Computed values

the chromium vanadium oxide CrVO4 (P-421m, no. 113) (+2.4% biaxial strain in the (100) plane) was studied in DFT-PBE, where its lattice constant c equals 5.888 Å, its density equals 4.572 g/cm³, its mean distance to the nearest neighbour equals 1.903 Å, its shortest distance from Cr to its first shell of neighbours equals 1.948 Å, its longest distance from Cr to its first shell of neighbours equals 1.988 Å and its strain normal to the (100) plane equals -2.989 %. MgHg2N2 (I4/mcm) was studied in DFT-PBE (remark: doubtful), where its lattice constant c equals 6.408 Å.